DFT results

We ran hybrid DFT (HSE06) on the C-Sr pair (CO–SrHf) in ordered Hf0.5Zr0.5O2 in Pc (polar orthorhombic phase, Hf and Zr in alternate (001) planes, charge +1, spin 1/2, on the O site with 2 Hf and 2 Zr at a mean 2.19 Å, about C1 symmetry, nucleus: O with 1 C at 1.38 Å, 2 Hf at 2.14 to 2.56 Å and 1 Zr at 2.31 Å, 1.38 Å from the atom with the most spin) (remark: this charge is never the stable one) and found that its net p spin on the atom (in its PAW sphere) is 0.058 electrons. We ran harmonic transition-state theory on rev-vdW-DF2 on the reaction MoCp(CO)2(NO)* → MoCp(CO)2* + NO* on Mo(321) precovered with 10.8 H per nm² (lateral cell area: 1.67 nm²) (remark: this method missed its lab check on clean surfaces' barriers; an adsorbed state may be short-lived; a lower path, on which other bonds change too, may exist; may be too fast, as any rise to the separated fragments isn't counted) and found that its log10 of the forward rate constant in s⁻¹ (200 °C) is 4.1, its log10 of the forward rate constant in s⁻¹ (300 °C) is 5.7 and its log10 of the forward rate constant in s⁻¹ (400 °C) is 6.8.